PBEsol+SOC gives Co2PtAl3 (space group P4/mmm, No. 123) a near-Fermi-level density of states (DOS, window half-width ≈ 0.2 eV) of 0.337 states/eV per atom.
rVV10 predicts that BiSe2S3F (space group P1, No. 1) has a Hill shear modulus of 9.22 GPa, an E_VRH of 23.99 GPa and a ν_VRH of 0.301.
optPBE-vdW predicts that Pt2CuAl (space group P4/mmm, No. 123) has a heat of formation of -0.69 eV/atom.
DFT-r2SCAN gives SrCu2Sn (space group R-3m) an intrinsic resistivity at 300 K of 19.5 μΩ-cm.
optPBE-vdW gives Y5C (space group R-3m) a cell volume per atom of 27.9 A^3/atom.
BEEF-vdW gives AgAl5 (space group P-62m, No. 189) a cell volume per atom of 17.0 A^3/atom.
DFT-HSE06 gives SrAu4P2 (space group R-3m, No. 166) a bulk elastic modulus of 79 GPa.
rVV10 gives Ga2TeSe2 (space group Cm, No. 8) a heat of formation of -0.36 eV/atom.
DFT-r2SCAN gives InGa2NAs2 (space group Imm2, No. 44) a lowest optical phonon frequency at Γ (imaginary shown as negative) of 62.85 cm^-1.
DFT-HSE06 predicts that LaCaSi4 (space group I-4m2, No. 119) (remark: doubtful: it includes the strain energy of another functional's geometry) has a heat of formation of -0.53 eV/atom.
DFT-PBEsol predicts that InAl4Sb4P (space group Cm, No. 8) has a polycrystalline longitudinal sound velocity of 4.649 km/s, a shear sound speed (polycrystalline) of 2.581 km/s and a θD from the mean sound velocity of 281.7 K.
DFT (LDA) gives AlAsSiSe (space group P3m1, No. 156) (+2% uniaxial strain along [11-20]) a cell volume per atom of 23.2 A^3/atom.
r2SCAN+rVV10 predicts that SrNi4O8 (space group R-3m, No. 166) has a near-Fermi-level density of states (DOS, window half-width ≈ 0.4 eV) of 0.364 states/eV per atom, a degree of spin polarisation around EF of 12.75 % and a largest local magnetic moment (spin contribution) of 1.647 μ_B.
r2SCAN+D3(BJ)-ATM gives LiScSTe (space group Cc) (remark: doubtful) a reciprocal of the direction-averaged inverse hole effective mass of 2.737 m_e.
DFT-PBEsol gives LiAgIn2Se2S2 (space group C2, No. 5) a computed band gap of 0.96 eV.
DFT-r2SCAN predicts that MoW2Ru3Ni6 (space group C2/m, No. 12) has a W–neighbour distance averaged over the 12 closest atoms of 2.603 Å and a Mo–neighbour distance averaged over the 12 closest atoms of 2.605 Å.
PBEsol+SOC gives CaLaAgGa (space group F-43m) (on the lattice of CaLaCuGa) a near-Fermi-level density of states (DOS, window half-width ≈ 0.2 eV) of 0.671 states/eV per atom.
DFT-HSE06 gives KBiO2 (space group C2/c, No. 15) a computed minimum direct band gap of 2.656 eV.
DFT (LDA) gives Ba4Co2Ag2CN (space group I4/mmm, No. 139) (remark: doubtful: it includes the strain energy of another functional's geometry) a mixing enthalpy with respect to P4/mmm Ba2CoAgN and P4/mmm Ba2CoAgC of -11.97 meV/atom.
PBEsol+SOC gives CsAcF4 (space group P4/mmm, No. 123) (+2% uniaxial strain along [001]) a computed band gap of 6.05 eV.
r2SCAN+rVV10 gives CoBr3 (space group C2/m, No. 12) (on the lattice of IrBr3) (remark: without LO-TO splitting) an ω_max(Γ) of 289 cm^-1.
LDA (VWN) gives NaCaBi (space group F-43m, No. 216) a reciprocal of the direction-averaged inverse hole effective mass of 1.636 m_e.
DFT-PBEsol gives Sr4P2ClBr (space group P2/m, No. 10) (remark: without LO-TO splitting) an ω_max(Γ) of 263 cm^-1.
DFT (LDA) gives ScRhAu2 (space group P4/mmm, No. 123) (remark: doubtful) an average electron speed at the Fermi level of 4.325 10⁵ m/s.